DFT results

crystal & method & remark & result \\
\hline
crystalline TaWC$_{2}$/a-HfO$_{2}$ & r²SCAN & a learned potential made the glass; this method failed its lab check & effective work function 4.015 eV \\
Pb$_{3}$W/a-ZrO$_{2}$ & r²SCAN & a learned potential made the glass; this method failed a lab check: effective work function on HfO₂ & effective work function 4.129 eV \\
Pt3Sn on amorphous SiO2 & r²SCAN & a learned potential made the glass & effective work function 4.716 eV; work function of the parted electrode 4.709 eV; unrelaxed work of separation 0.169 J/m² \\
largely disordered CdLu/a-ZrO$_{2}$, interfacial oxygen 2 nm⁻² & r²SCAN & a learned potential made the glass; this method failed its lab check & effective work function 3.401 eV \\
crystalline Hf$_{3}$WN$_{4}$/a-ZrO$_{2}$, interfacial oxygen 7 nm⁻² & r²SCAN & a learned potential made the glass; this method failed its lab check & effective work function 4.102 eV \\
Nb$_{3}$Cu/a-HfO$_{2}$ & r²SCAN & a learned potential made the glass; this method failed a lab check: effective work function on HfO₂ & effective work function 3.762 eV \\
ScZn/a-Al$_{2}$O$_{3}$ & r²SCAN & a learned potential made the glass; this method failed a lab check: effective work function on HfO₂ & effective work function 3.610 eV \\
largely disordered Pb$_{3}$Mg/a-Al$_{2}$O$_{3}$, interfacial oxygen 2 nm⁻² & r²SCAN & a learned potential made the glass; this method failed its lab check & effective work function 4.150 eV \\
AlCo/a-ZrO$_{2}$ & r²SCAN & a learned potential made the glass; this method failed a lab check: effective work function on HfO₂ & effective work function 3.977 eV \\
Sc$_{3}$Si/a-Al$_{2}$O$_{3}$ & r²SCAN & a learned potential made the glass; this method failed a lab check: effective work function on HfO₂ & effective work function 3.445 eV \\
largely disordered Y$_{3}$Rh/a-HfO$_{2}$, interfacial oxygen 2 nm⁻² & r²SCAN & a learned potential made the glass; this method failed its lab check & effective work function 3.331 eV \\
crystalline Mo$_{3}$Rh/a-ZrO$_{2}$, interfacial oxygen 7 nm⁻² & r²SCAN & a learned potential made the glass; this method failed its lab check & effective work function 4.828 eV \\
AlSn/a-Al$_{2}$O$_{3}$ & r²SCAN & a learned potential made the glass; this method failed a lab check: effective work function on HfO₂ & effective work function 3.941 eV \\
largely disordered Zn$_{3}$Zr/a-Al$_{2}$O$_{3}$, interfacial oxygen 4.5 nm⁻² & r²SCAN & a learned potential made the glass; this method failed its lab check & effective work function 4.079 eV \\
crystalline Hf$_{3}$MoC$_{4}$/a-Al$_{2}$O$_{3}$, interfacial oxygen 2 nm⁻² & r²SCAN & a learned potential made the glass; this method failed its lab check & effective work function 5.277 eV \\
PbPt/a-HfSiO$_{4}$ & r²SCAN & a learned potential made the glass; this method failed a lab check: effective work function on HfO₂ & effective work function 4.384 eV \\
crystalline Ti3W on amorphous HfO2 with 4.5 O/nm² between them & r²SCAN & a learned potential made the glass; this method failed its lab check & effective work function 3.729 eV \\
CoRu on amorphous ZrO2 & r²SCAN & a learned potential made the glass; this method failed a lab check: effective work function on HfO₂ & effective work function 4.514 eV \\
largely disordered Cu$_{3}$Tl/a-ZrO$_{2}$, interfacial oxygen 2 nm⁻² & r²SCAN & a learned potential made the glass; this method failed its lab check & effective work function 4.548 eV \\
crystalline HfZrC$_{2}$/a-Al$_{2}$O$_{3}$, interfacial oxygen 4.5 nm⁻² & r²SCAN & a learned potential made the glass; this method failed its lab check & effective work function 3.959 eV \\
crystalline MoAlC2 on amorphous HfSiO4 with 4.5 O/nm² between them & r²SCAN & a learned potential made the glass; this method failed its lab check & effective work function 4.292 eV \\
crystalline CuW/a-HfSiO$_{4}$ & r²SCAN & a learned potential made the glass; this method failed its lab check & effective work function 4.356 eV \\
crystalline W$_{3}$TaC$_{4}$/a-Al$_{2}$O$_{3}$, interfacial oxygen 4.5 nm⁻² & r²SCAN & a learned potential made the glass; this method failed its lab check & effective work function 4.426 eV \\
crystalline CrRu on amorphous Al2O3 with 7 O/nm² between them & r²SCAN & a learned potential made the glass; this method failed its lab check & effective work function 5.181 eV \\